Computed values

DFT (r2SCAN) run on Ta₁₅SnGeC₁₄ (P2₁/m) finished: magnetization M = 0.00 μ_B/atom
DFT (r2SCAN) run on KIr₂O₃(OH) (R-3m) finished: magnetization M = 0.00 μ_B/atom
hybrid DFT (HSE06) run on V5O8(PO4)3 (P-4) finished: magnetization M = 0.00 μ_B/atom
DFT (r2SCAN) run on Sr₇Sn₂₃Sb₂O₃₂ (P1) finished: magnetization M = 0.00 μ_B/atom
r2SCAN+D4 run on YSb₄Te₂ (R-3m) finished: magnetization M = 0.00 μ_B/atom
r2SCAN+rVV10 run on InSbTe₂ (R-3m) finished: magnetization M = 0.00 μ_B/atom
DFT (r2SCAN) run on AgSc(SeO₄)₂ (C2/m) finished: magnetization M = 0.00 μ_B/atom
DFT (r2SCAN) run on Ti₅B₂C₃ (Cmmm) finished: magnetization M = 0.00 μ_B/atom
DFT (r2SCAN) run on CuAl₃O₆ (R-3) (remark: the magnetic order is undecided) finished: magnetization M = 0.20 μ_B/atom
DFT (r2SCAN) run on Na2PtCuAl4Si2 (I4/mmm) finished: magnetization M = 0.00 μ_B/atom
DFT (r2SCAN) run on MgCo₂Ge₂ (I4/mmm) finished: magnetization M = 0.00 μ_B/atom
DFT (r2SCAN) run on Pd₅AgSn₂ (Pbam) finished: magnetization M = 0.00 μ_B/atom